DFT results

1. Ag2CdSiSe2S2 (space group No. 5), p-type conduction: HSE06 + spin-orbit coupling peak τ-scaled power factor σS²/τ at 300 K 9.5 ×10¹⁰ W/(m K² s), peak τ-scaled power factor σS²/τ at 600 K 25 ×10¹⁰ W/(m K² s), peak τ-scaled power factor σS²/τ at 900 K 39 ×10¹⁰ W/(m K² s)
2. La4N2Se3 (space group No. 15), electron carriers: r2SCAN + spin-orbit coupling peak τ-scaled power factor σS²/τ at 300 K 8.6 ×10¹⁰ W/(m K² s), peak τ-scaled power factor σS²/τ at 600 K 16 ×10¹⁰ W/(m K² s), peak τ-scaled power factor σS²/τ at 900 K 21 ×10¹⁰ W/(m K² s)
3. ordered AgGa0.5Al0.5Te2 (space group No. 82), p-type conduction: HSE06 + spin-orbit coupling peak τ-scaled power factor σS²/τ at 300 K under the constraint abs(S) ≥ 100 μV K⁻¹ 5.2 ×10¹⁰ W/(m K² s)
4. BaTa2N4 (space group No. 9), p-type conduction: r2SCAN + spin-orbit coupling peak τ-scaled power factor σS²/τ at 300 K 8.1 ×10¹⁰ W/(m K² s), peak τ-scaled power factor σS²/τ at 600 K 15 ×10¹⁰ W/(m K² s), peak τ-scaled power factor σS²/τ at 900 K 19 ×10¹⁰ W/(m K² s)